Simulation summary

Task: estimate the DFT (r2SCAN) result for tetragonal TiGeO4 (space group I-4m2) ((110) in-plane biaxial strain of -2.4%).
Answer: energy difference ΔE with respect to the unstrained lattice 11.18 meV per atom and mean in-plane stress σ_∥ (positive = tensile) -6.890 GPa

Task: estimate the DFT (r2SCAN) result for tetragonal ordered Ga0.25Al0.75N (space group P-4m2) (under biaxial strain of -3.6% in the (001) plane, other dimensions fixed).
Answer: energy difference ΔE with respect to the unstrained lattice 44.29 meV per atom and mean in-plane stress σ_∥ (positive = tensile) -19.46 GPa

Q: What does DFT-PBEsol give for trigonal BaMnWO6 (space group P312) (uniaxially strained by +2% along [11-20], zero transverse strain)?
A: The softest optical mode frequency at q = 0 (negative if unstable) is 64.77 cm⁻¹.

Task: estimate the DFT-PBEsol result for rhombohedral TlMgZnBO3Br2 (space group R3).
Answer: θ_D from the mean sound velocity 203.1 K

Task: estimate the TPSS result for PtAlGe (space group F-43m).
Answer: D(E) averaged from about 0.2 eV below to about 0.2 eV above E_F 0.337 states/eV per atom and Fermi-surface average of v_F 9.080 10⁵ m/s

Task: estimate the DFT (r2SCAN) result for NaCd2GaSe4 (space group I-42m).
Answer: average electron effective mass 0.15 m_e

Q: What does DFT-PBEsol give for rhombohedral SrCdO2 (space group R-3m)?
A: The formation energy per atom is -1.94 eV atom⁻¹.

Task: estimate the DFT (r2SCAN) result for BaSr2ZnSi2O8 (space group P-3m1) (-2.25% biaxial strain in the (11-20) plane, other dimensions held).
Answer: softest optical mode frequency at q = 0 (negative if unstable) 56.24 cm⁻¹, average high-frequency dielectric constant 3.303 and polarization-averaged long-wavelength refractive index 1.817